Simulation summary

formula	system	theory	remark	electric quadrupole coupling constant C_Q of the O-17 nucleus [MHz]	quadrupolar asymmetry
a-InGaZnO4	O atom (bonded to 1 In, 1 Ga and 1 Zn at 1.84 to 2.13 Å), pristine, quenched model 8	r²SCAN	such values missed their lab check; a learned potential made the glass; the sign means little, as η is near 1	3.48	0.90